DFT results

Formula	Symmetry	System	Method	Result
Ni2Si2Sr	I4/mmm	biaxial ε∥ = -3.6%, (001) plane	PBEsol	DOS near EF (about ±0.2 eV) 0.600 states/eV per atom; strain energy Es 23.34 meV/atom; average of the two in-plane principal stresses (tension taken as positive) -6.106 GPa
PdPtNi2GeSi	P4mm	-	rVV10	DOS near EF (about ±0.2 eV) 0.207 states/eV per atom